Calculated properties

Compound & Symmetry & Case & Functional & Remark & Zr 3d core-level shift (CLS) referenced to the ideal bulk crystal [eV] & Initial-state term of ΔE$_{B}$(Zr 3d) (defective minus perfect crystal) [eV] & Screening contribution to the Zr 3d binding-energy shift with respect to the pristine crystal [eV] \\
\hline
monoclinic ZrO2 & P21/c & Cl on O's site next to a vacancy of O, charge +3, on the O site with 3 Zr at 2.05 to 2.16 Å, atom: Zr with 5 O at 2.00 to 2.18 Å and 1 Cl at 2.51 Å, 2.4 Å from the defect & r2SCAN ΔSCF & such values missed their lab check, which had only other elements & 0.72 & 0.74 & -0.02 \\